Simulation summary

cubic Pt (space group Fm-3m), Os_Pt at the unstable stacking fault along the 1/6[11-2] slip path on (111) | r2SCAN (remark: not checked against measurements) | E_seg at the site nearest the fault plane, negative for binding 0.029 eV | minimum segregation energy among sites near the fault, negative if attractive -0.035 eV | change in fault energy per 1% of sites, estimated for a dilute random solid solution -1.1 mJ/m²
a-In–Ga–Zn–O with cation ratio In:Ga:Zn = 1:1:4, In atom (bonded to 4 O; to 5 O without the defect; 3.25 Å from the defect) at an O vacancy holding one H (charge -1; as H on metal; the missing O was bonded to 1 Ga and 2 Zn; nearest metals Zn at 1.4 Å, Ga at 1.8 Å, Zn at 2.0 Å, Zn at 3.4 Å and In at 3.6 Å) | r2SCAN (remark: such values missed their lab check, which had only other elements; a learned potential made the glass; it may ionize in a larger cell; metals trap two of the electrons, and in HSE06 such forms are almost never as stable as charge +1) | indium-115 quadrupolar coupling C_Q 213 MHz | asymmetry parameter of the nuclear quadrupole interaction 0.34
tetragonal WSi2 (tungsten silicide) (space group I4/mmm), interstitial N diffusion | r2SCAN+rVV10 on rescaled r2SCAN geometries (remark: not checked against measurements) | energy barrier to diffusion parallel to the (001) plane uncorrected for zero-point vibrations 0.93 eV | migration energy E_m within the (001) plane including r2SCAN ZPE 0.90 eV
rutile O2Sn, Se at the O position, isotropic average, 1×10²⁰ cm⁻³ neutral defects, Se displaced from the lattice site after relaxation | PBEsol (partly with r2SCAN force constants) + T-matrix and Boltzmann transport (remark: the same calculation in r2SCAN missed its lab check) | phononic thermal conductivity k_ph at 200 K 37.5 W/m·K | phononic thermal conductivity k_ph at 400 K 20.1 W/m·K | phononic thermal conductivity k_ph at 600 K 13.8 W/m·K
cubic ordered In0.25Al0.75P (space group P-43m), Sr at the Al position, alloy with ordered site occupancies | r2SCAN | N_unpaired (q = 0) 1 | N_unpaired (q = -1) 0.0 | local magnetic moment on the Sr atom in charge state 0, within its PAW sphere 0.04 μ_B
tetragonal Al3Hf intermetallic (space group I4/mmm), free-standing [110] nanowire (d = 0.48 nm), D0₂₂ structure, 6 atoms per repeat, Al4Hf2 | r2SCAN (remark: partly reconstructed from the ideal cut; magnetic here, unlike the bulk, perhaps spuriously; another spin state competes) | maximum magnetic moment per atomic site 0.46 μ_B | min. on-site moment μ_min (negative if antiparallel to μ_max) -0.02 μ_B | net magnetic moment per 6-atom cell (sum of atomic moments) 0.89 μ_B
orthorhombic HfSi2 (hafnium silicide) (space group Cmcm), free-standing [100] nanowire (d = 0.82 nm), periodic Hf4Si8 cell of 12 atoms, current parallel to the wire, at 300 K | PBEsol on rescaled r2SCAN geometries (remark: not checked against measurements; partly reconstructed from the ideal cut) | ballistic conductance G_b 3.30 G₀ | ballistic conductance normalised to cross-sectional area 0.487 ×10¹⁵ S/m² | ballistic conductance per area normalized to the bulk value 1.30 | conductivity ratio σ/σ_bulk assuming equal, constant relaxation times 0.555
θ-TaN(0001) capped by a complete NH layer in place of the next N plane, reaction N-Ta(NtBu)(NEt2)2* + H → N-Ta(NtBu)(NEt2)* + HNEt2 (ligand's removal by a hydrogen atom; following N-H* + Ta(NtBu)(NEt2)3 → N-Ta(NtBu)(NEt2)2* + HNEt2; the grafted Ta is bonded to one N of the surface), A = 0.89 nm² per surface cell | r2SCAN+rVV10 (remark: not checked against measurements; its electronic state is in doubt) | adsorption energy before reaction (negative if bound) -1.16 eV | reaction energy after desorption of the gaseous product, relative to the separated reactants -2.21 eV | energy of the separated products relative to the separated reactants, at the best site found -2.26 eV | reaction energy ΔE, separated reactants → adsorbed products (before desorption) -3.12 eV | energy needed to release the adsorbed product into the gas phase 0.91 eV
gaseous Y(NH2)(OEt)2, name: amidodiethoxoyttrium | binary-encounter-Bethe (BEB) theory on G0W0 levels//ωB97X-D3(BJ) (remark: not checked against measurements) | electron-impact total ionization cross section (TICS) at 70 eV 23.7 Å² | electron-impact total ionization cross section (TICS) at 100 eV 23.2 Å² | electron-impact total ionization cross section (TICS) at 200 eV 18.7 Å² | electron-impact total ionization cross section (TICS) at 500 eV 11.1 Å² | electron-impact total ionization cross section (TICS) at 1000 eV 6.72 Å²
wurtzite AlN (space group P6_3mc), native N interstitial adjacent to Sc at the Al position, charge 0, spin 1/2, about Cs symmetry, nucleus: Al with 4 N at 1.87 to 1.90 Å, 4.49 Å from the atom with the most spin, mean of 2 alike | HSE06 (remark: the isotropic part lacks core polarization) | isotropic component of the aluminum-27 hyperfine interaction 12.0 MHz | axial part b of the aluminum-27 hyperfine interaction (A∥ = A_iso + 2b) 1.26 MHz
a-In–Ga–Zn–O with cation ratio In:Ga:Zn = 1:4:1, Ga atom (bonded to 5 O and 1 H; to 6 O without the defect; 1.93 Å from the defect) at an O vacancy holding one H (charge -1; as H on metal; the missing O was bonded to 1 In and 3 Ga; nearest metals Ga at 1.8 Å, Ga at 2.0 Å, In at 2.5 Å, Ga at 2.5 Å and Ga at 3.1 Å) | r2SCAN (remark: not checked against measurements; a learned potential made the glass; metals trap two of the electrons, and in HSE06 such forms are almost never as stable as charge +1; without the cell's charged background, about 0.2 eV higher per unit of positive charge; with the core hole its sign may differ) | Ga 1s BE shift (initial state only) vs. mean Ga BE of the defect-free film -0.19 eV | initial-state Ga 1s core-level binding energy shift relative to the same atom in the defect-free structure 0.36 eV
initially bare rutile GeO2(110), after adsorbing 3.7 HCl per nm², 1.07 nm² cell | r2SCAN+rVV10 (remark: from a provisional projection; sensitive to the slab's thickness) | ICOHP_avg,before of retained Ge–O back bonds for surface Ge that ends up bonded to 1 added Cl -6.25 eV | final-state average ICOHP of the unbroken back bonds to O of surface Ge atoms having 1 added Cl neighbours -5.42 eV
zinc-blende InP (space group F-43m), interstitial Ca, in the lowest form on its migration path | HSE06 (remark: a rival form or path lies close; the same calculation in r2SCAN missed its lab check) | diagonal component of the isotropic elastic dipole tensor, P_11 = P_22 = P_33 (charge state +2, E_F at VBM, positive for lattice expansion) 12.8 eV
Al(CH3)3 on Rh(111) with 1.3 hfac nm⁻² preadsorbed, 1.57 nm² cell, hfac: hexafluoroacetylacetonate | RPBE//rev-vdW-DF2 (remark: the same calculation in rev-vdW-DF2 missed its lab check on clean surfaces; an adsorbed state may be short-lived) | adsorption energy E_ads (negative = bound) -0.79 eV
V_O carrying 2 extra H atoms near the amorphous SiO2/orthorhombic Hf0.5Zr0.5O2(100) interface, at a depth of 1.9 Å in amorphous SiO2 from interface 1 | HSE06 (remark: one site in one model) | spin-only total magnetic moment of the supercell, charge state +1 1 μ_B | largest Hirshfeld-projected spin on any one atom, an Zr atom, charge state +1 0.69 μ_B
hexagonal TaSi2 (tantalum silicide) (space group P6_222), Fe at the Ta position, chemical-potential range limited by precipitation of the pure elements or by vacancies forming spontaneously, without other compounds as competing phases | PBEsol on r2SCAN geometries (remark: not checked against measurements) | defect formation energy of dissolved Fe, Ta-rich chemical potentials, bulk Fe reference 1.60 eV | defect formation energy of dissolved Fe, Si-rich chemical potentials, bulk Fe reference -0.14 eV